compound	symmetry	case	method	¹³C Fermi contact term a [MHz]	dipolar ¹³C hyperfine coupling constant T (A∥ = a_iso + 2T) [MHz]	net spin within the atom's Voronoi cell [electrons]
4H-SiC	P63mc	interstitial C next to interstitial H, 4H polytype, charge 0, spin 1/2, about Cs symmetry, nucleus: C with 1 C at 1.40 Å and 2 Si at 1.77 to 1.78 Å, part of the defect and with the most spin	PBEsol on HSE06 geometries	30.2	47.6	0.511